Simulation summary

A N-for-Se substitution (NSe) (site 3 of 4) in ZnMgSe₂ (Cm, #8) (25% N-doped) was studied in PBEsol, where its lattice parameter a equals 15.09 Å, its unit-cell edge length b equals 3.421 Å, its lattice parameter c equals 7.134 Å, its average distance from the impurity site to the 4 nearest atoms equals 1.981 Å and its change in average atomic volume equals -17.02 %.
Within PBEsol, Re₂AuAgO₈ (I4̄, #82) (remark: doubtful: the cell and its end members may not have kept one structure) is found to have an E_mix (ref. AgReO₄ and AuReO₄, both I41/a) of 0.345 meV atom⁻¹.